Simulation summary

LaZr2Si in Cmcm by r²SCAN → ΔH<sub>f</sub> -0.5 eV/atom
BaSrHgSn in P4/mmm, #123, superlattice period 2 + 2 by r²SCAN → ΔH<sub>f</sub> -0.7 eV/atom
Hf<sub>2</sub>IrPdSi<sub>2</sub> in P2<sub>1</sub>/c, #14, superlattice period 2 + 2 by vdW-DF3-opt2 (remark: doubtful: it includes the strain energy of another functional's geometry) → ΔH<sub>f</sub> -1.0 eV/atom
PuSn<sub>2</sub> in P6/mmm, #191 by PBEsol → ΔH<sub>f</sub> -0.3 eV/atom
Ti<sub>3</sub>Ni in Pm-3n, #223 by r²SCAN → ΔH<sub>f</sub> -0.2 eV/atom
AuIn in Pnma by MACE-MPA-0 (machine-learned potential) → ΔH<sub>f</sub> -0.2 eV/atom [experiment: AuIn (phase not stated): formation enthalpy -10.8 kcal/mol (298.15 K)]
SiGeSe<sub>2</sub>S<sub>2</sub> in P2<sub>1</sub>, #4, superlattice period 2 + 2 by PET-MAD-S 1.6+D3(BJ) (machine-learned potential) → ΔH<sub>f</sub> -0.5 eV/atom
TiWSi<sub>2</sub>O<sub>8</sub> in Pmm2, #25, superlattice period 2 + 2 by PBEsol → ΔH<sub>f</sub> -2.6 eV/atom
YPdAsP in P4/nmm by PBEsol → ΔH<sub>f</sub> -1.0 eV/atom
SrAg<sub>2</sub>Al in Cmcm, #63 by WC (remark: doubtful: it includes the strain energy of another functional's geometry) → ΔH<sub>f</sub> -0.3 eV/atom
RbAgC<sub>2</sub> in P4<sub>2</sub>/mmc, #131 by r²SCAN → ΔH<sub>f</sub> 0.3 eV/atom
LiHg<sub>2</sub>InS<sub>4</sub> in I-4, #82 by AM05 (remark: doubtful: it includes the strain energy of another functional's geometry) → ΔH<sub>f</sub> -0.6 eV/atom